At the r2SCAN on r2SCAN+rVV10 geometries level, a Mo atom (in a molecule with no bond to the surface; bonded to 12 C) of intact adsorbed Mo(C6H6)2 on SiO2(101) (α-cristobalite, single SiOH: 4.9 nm⁻²) (coverage 0.61 per nm²) shows a Bader charge of Mo (ground state) of 0.96 e, a Bader charge of Mo (with the core hole, counting its charge) of 0.80 e and an adsorbate's gain of Bader electrons with the core hole (which overstates the charge transfer) of 0.07.
At the PBEsol level, the step edge parallel to [01-1] (vicinal tilt toward (111)) between (211) terraces of tungsten (W) (space group Im-3m, No. 229) (unreconstructed, one layer high, from the vicinal (322) surface with terraces 9.1 Å wide, for the W atom with 10 neighbours within 3.28 Å) shows an outward displacement from the bulk site (normal to the vicinal surface) of -0.07 Å, a mean change in its bond lengths from the bulk of -1.6 % and a centre of its occupied d states (relative to the Fermi level) of -2.59 eV.
According to r2SCAN+rVV10, a single Ru adatom at a square-microfaceted A step of Ru(0001) whose edge has Co in every third site (remark: this method missed its lab check on barriers; functionals disagree on its spin; the added element's arrangement is assumed) has a hopping barrier on the upper terrace of 0.608 eV, a barrier for descending the step by a hop, from its upper edge of 0.889 eV, a Ehrlich-Schwoebel barrier by a hop (descent saddle less terrace saddle) of 0.547 eV, a barrier for descending the step by exchange, from its upper edge of 0.451 eV and a Ehrlich-Schwoebel barrier by exchange (descent saddle less terrace saddle) of 0.108 eV.
According to r2SCAN + T-matrix and Boltzmann transport, As on O's site in monoclinic ZrO2 (space group P21/c) (threefold O site, charge +5, As relaxed off the site, like an interstitial beside a vacancy, no free-carrier scattering, 1e20 defects/cm³, averaged over directions) (remark: this method missed its lab check on dopants that give free carriers; the defect's scattering is probably a little low; the host's anharmonic force constants fit less well than usual) has a reduction of the lattice thermal conductivity at 300 K of 34 % and an added thermal resistivity at 300 K of 49 m K/kW.
According to LAK on r2SCAN geometries, phosphorus-doped ZnTe (F-43m) with a dopant concentration of 5.6×10²⁰ atoms/cm³ (3.12% of the tellurium replaced) (periodic array of neutral dopants, at the undoped r2SCAN+rVV10 lattice, no spin-orbit coupling) (remark: the same calculation in HSE06 missed its lab check) has a theoretical change in the band gap (undoped host with as many holes in jellium) of 0.003 eV, a rise of the absorption edge (undoped host with as many holes in jellium) of 0.293 eV, an optical effective mass (undoped host with as many holes in jellium) of 0.530 m_e and a unscreened plasma energy (undoped host with as many holes in jellium) of 1.20 eV.
At the rev-vdW-DF2 level, the reaction Mo(C6H6)2* → Mo(cyclo[CCHCHCHCHCH])(C6H6)* + H* on Mo(321) precovered with 6.6 CO per nm² (1.67 nm² cell) (remark: this method missed its lab check on clean surfaces' barriers) shows an energy of the transition state relative to the gas-phase reactant of -2.89 eV.
According to rev-vdW-DF2 on r2SCAN+rVV10 geometries, one H2 molecule in non-crystalline MgAl2O4 (at one cell's lowest site, centred 2.34 Å from the nearest atom of the undisturbed glass, closest contact H to O 2.23 Å) (remark: not checked against measurements; a learned potential made the glass) has a solution energy (from the free gas, negative if bound) of -0.03 eV.
According to HSE06 on r2SCAN geometries, an O atom (bonded to 1 Ga and 3 Zn; 2.94 Å from the defect) at an O vacancy holding two H (charge 0; as two H on metals; the missing O was bonded to 4 Zn; nearest metals Zn at 1.8 Å, Zn at 2.1 Å, Zn at 2.4 Å, Zn at 2.8 Å and Ga at 3.4 Å) in amorphous InGaZnO_x (In/Ga/Zn molar ratio 1/3/6) (remark: such values missed their lab check; a learned potential made the glass; the sign means little, as η is near 1) has a quadrupole coupling C_Q of ¹⁷O of -2.18 MHz.
According to RPBE on r2SCAN geometries, the recoil ejection of GeCl from the surface of Cl-terminated Si0.5Ge0.5(100)-(2×1) (one Cl per dimer atom) (kick along the outward normal to the group GeCl as a whole, which has 3 Ge-Si bonds to the surface and whose Ge lies 2.09 Å below the highest atom, 1.22 nm² cell at 0 K) (remark: not checked against measurements) has a frozen-atom removal energy (to take neutral GeCl far away with every atom frozen) of 4.48 eV.
At the HSE06 on r2SCAN geometries level, an H atom (neighbours In at 2.01 Å (which has 5 O), In at 2.25 Å (4 O), In at 2.28 Å (4 O); nearest O at 2.65 and 2.74 Å) at an O vacancy holding one H (charge 0; as H on metal; the missing O was bonded to 3 In and 1 Zn; nearest metals In at 2.0 Å, In at 2.1 Å, In at 2.4 Å, Zn at 2.5 Å and Zn at 3.5 Å) in amorphous InGaZnO_x (In/Ga/Zn molar ratio 2/1/1) (remark: not checked against measurements; a learned potential made the glass; it may ionize in a larger cell; this form is never the stable one in HSE06) shows an isotropic ¹H hyperfine coupling of 161 MHz, a principal ¹H hyperfine value (smallest in size) of 154 MHz, a principal ¹H hyperfine value (middle in size) of 155 MHz and a principal ¹H hyperfine value (largest in size) of 173 MHz.
According to r2SCAN, an O atom (bonded to 2 In and 1 Ga; 3.25 Å from the defect) at an O vacancy holding two H (charge +2; as one H on metal and a hydroxyl; the missing O was bonded to 1 In and 2 Ga; nearest metals Ga at 1.8 Å, Ga at 2.0 Å, In at 2.6 Å, In at 3.3 Å and In at 3.3 Å) in amorphous indium gallium oxide with an atomic In:Ga ratio of 2:1 (remark: such values missed their lab check; a learned potential made the glass; includes a lasting rearrangement of the glass) has a quadrupole coupling C_Q of ¹⁷O of 5.12 MHz and a field-gradient asymmetry η of 0.31.
At the HSE06+rVV10 on r2SCAN+rVV10 geometries level, one Na atom on free-standing pristine monolayer 1H-WSe2, at 4% biaxial tension (where it lands, in a periodic sheet of 81 atoms) (remark: the spin state depends on the k-mesh) shows a highest filled level relative to the vacuum (on the atom's side) of -3.82 eV and a lowest empty level relative to the vacuum (on the atom's side) of -3.55 eV.
At the r2SCAN+rVV10//rev-vdW-DF2 level, the reaction CoCp(CO)2* → CoCp(CO)* + CO* on Co/Si-terminated CoSi2(110) (remark: the same calculation in rev-vdW-DF2 missed its lab check; it probably has a faster way to split) shows an activation barrier from the adsorbed reactant of 0.50 eV and an energy of the transition state relative to the gas-phase reactant of -1.60 eV.
According to r2SCAN molecular dynamics, the recoil ejection of F from the surface of initially bare Al(110), then modified (added F: 1.1 per nm²) (kick along the outward normal to the F atom, which has 1 F-Al bond to the surface and is outermost, 0.90 nm² cell at 0 K) (remark: not checked against measurements) has an outward kinetic energy left to the F once it has escaped (estimated after a recoil of 8.008 eV) of 1.88 eV.
According to DD-PBE0, oxygen vacancy in amorphous Ga–Sn–Zn–O (Ga:Sn:Zn = 1:2:4) (Fermi level at the conduction band minimum, against ½O2) (remark: a learned potential made the glass; not checked against measurements; some of its traps are shallow in r2SCAN, and may ionise in a larger cell) has a standard deviation over sites of the formation energy (charge 0) of 0.66 eV.
According to r2SCAN+rVV10, the band of the antisymmetric Ge-H stretch of GeH3 bonded to Si (mixed with the antisymmetric Ge-H stretch of GeH3 bonded to Ge; 2 modes per cell) at the reacting site after the step Ge2H6(g) → GeH3* + GeH3* (at the two atoms of one dimer (bare Si and bare Ge)) on Si(001)-(2×1):H surface (termination intact outside the sites involved) (2.4 nm² cell) (remark: the product may have lower forms) has a harmonic wavenumber (intensity-weighted mean) of 2134 cm-1, an anharmonic wavenumber (Morse estimate) of 2056 cm-1 and a harmonic wavenumber with D in place of H of 1521 cm-1.